{"formula": "coherent rutile TiO2/SnO2 multilayer with periodic (100) stacking", "case": "7 and 1 cation planes in turn, stress-free", "xc": "DFT-LDA", "remark": "not checked against measurements; the rutile cell can't hold a distortion that may lower it", "energy relative to 0.875 rutile TiO2 + 0.125 rutile SnO2 [meV per formula unit]": 32.1}